formula & case & functional & remark & hole injection barrier at the electrode to which the polarization points [eV] \\
\hline
a shorted capacitor of polar (Pca21) HfO2 (001) between Ni-ended NiSi2(001) electrodes & 8 cation planes thick, fluorite-type NiSi2 strained to fit the film, abrupt single-domain model, polarization counted from cubic fluorite & r2SCAN+rVV10 & the same calculation in HSE06 missed its lab check; the electrode is strained by up to 6.7% & 1.76 \\
a shorted capacitor of polar (Pca21) Hf0.5Zr0.5O2 (001) between Pt(111) electrodes & 8 cation planes thick, ordered alloy, fcc Pt strained to fit the film, abrupt single-domain model, polarization counted from cubic fluorite & RPBE on r2SCAN+rVV10 geometries & the same calculation in HSE06 missed its lab check; the electrode is strained by up to 5.7%; an electrode reconstructed & 1.33 \\